DFT results

Crystal	Space group	Method	Calculated band gap [eV]
ZnSc4Zr	P4/mmm, no. 123	HSE06	0.00